Ca2CuO2Cl2 [No. 139]; DFT-r2SCAN; net magnetic moment: 0.0 μB/atom
KFeMo2O8 (potassium iron molybdenum oxide) [No. 164], gap: HSE06, wavelength: 589, thickness: 500; an independent-particle absorption spectrum (r2SCAN+U, shifted to HSE06's gap); calculated height of the onset of absorption above the band gap: 0.15 eV; spread of the onset of absorption between polarisations: 0.11 eV; absorption coefficient at 589 nm: 0.00 per μm; limiting solar efficiency of a film 500 nm thick: 0.0 %; refractive index at 589 nm: 1.99; birefringence at 589 nm: 0.016
Li5Cr2H13 [C2/m]; DFT-PBEsol; density: 1.70 g/cm³
Mg2VO3 (magnesium vanadium oxide) [No. 164]; DFT-r2SCAN; largest atomic moment: 2.11 μB; magnetisation: 0.00 T; lead of parallel spins over the best other order: -364 meV per magnetic atom
Cs2LiScBr6 (cesium lithium scandium bromide) [No. 225]; r2SCAN+rVV10; formation energy: -2.0 eV/atom
W2HI2Br3 [No. 40]; r2SCAN+U+rVV10; volume: 31 Å³/atom
Ca2FeRhO6 (calcium iron rhodium oxide) [No. 14]; r2SCAN+U (remark: the magnetic order is undecided); largest atomic moment: 3.88 μB; magnetisation: 0.00 T; size of the spin polarisation at Fermi level: 0.0 %; lead of parallel spins over the best other order: -3 meV per magnetic atom
RaPoF6 [R-3m]; DFT-r2SCAN; density: 6.55 g/cm³; cohesive energy: 4.13 eV/atom